{"formula": "TlSe-type InGaSe2", "sg": "I4/mcm", "case": "(100) surface, 4.0 Å film", "xc": "DFT (r2SCAN)", "average nearest-neighbor distance ⟨dNN⟩ [Å]": 2.574, "distance between the top and bottom atomic planes of the slab [Å]": 2.577, "minimum atomic pair distance r_min [Å]": 2.420}
{"formula": "LaRuNAs", "sg": "P4/nmm", "case": "(100) facet, 8.1 Å film", "xc": "HSEsol", "remark": "doubtful: it includes the strain energy of another functional's geometry", "specific surface energy [J m⁻²]": 1.44}
{"formula": "In₂Sb₂S₃Te₃", "sg": "R3m", "case": "P atom occupying a S lattice site (PS) (site 3 of 3), 1 in 12", "xc": "TM", "remark": "doubtful: it includes the strain energy of another functional's geometry", "energy of substitution [eV]": 1.75}
{"formula": "Y₃AlN", "sg": "Pm-3m", "case": "In atom occupying an Al lattice site (InAl), 1 in 8", "xc": "OFR2", "remark": "doubtful: it includes the strain energy of another functional's geometry", "energy of substitution [eV]": -0.54}